Simulation summary

Sn at the bcc Mo Σ13 (510)[001] symmetric tilt boundary (solute concentration at the boundary of 1 atom/0.76 nm²) was studied in GGA-PBEsol (remark: only its sign in r2SCAN was checked against measurements), where its free-surface minus interface segregation energy per solute atom (Rice-Wang, negative = embrittling), with the solute at its as-cleaved surface site equals -1.57 eV.
Within RPBE, Bi impurity at the Σ5 (210)[001] symmetric tilt grain boundary in face-centered cubic Cu (solute concentration at the boundary of 1 atom/0.86 nm²) (remark: only its sign in r2SCAN was checked against measurements) is found to have a free-surface minus interface segregation energy per solute atom (Rice-Wang, negative = embrittling), with the solute at its as-cleaved surface site of -1.53 eV.